transition-state theory on optB88-vdW//r²SCAN+rVV10 (no better than guessing on published processes) run on pristine Ir(111) compared to a-SiO₂ with a surface OH density of 4.1 per nm², initial uptake of MoOCl4 with no inhibitor, precursor at 10 Pa (remark: r2SCAN+rVV10 missed its lab check on sticking probabilities; first steps on ideal surfaces, not a film's selectivity; one patch of a glass that a learned potential made; the slab has a lower form; this approach missed its lab check on selectivity; uptake on Ir(111) may be too high) finished: log10 of the ratio of the uptake rate on Ir(111) to that on SiO₂ at 250 °C = 1.1, log10 of the ratio of the uptake rate on Ir(111) to that on SiO₂ at 400 °C = 1.9, log10 of the ratio of the uptake rate on Ir(111) to that on SiO₂ at 550 °C = 1.5